When aluminum interstitial in amorphous La2Hf2O7 (defect charge +1, ensemble average over cells) is calculated with HSE06 on r2SCAN geometries (remark: not checked against measurements; a learned potential made the glass; charge or spin leaves the guest in some cells; a lower path may be missing), the migration barrier over 10 Å from the lowest-energy site is 2.50 eV.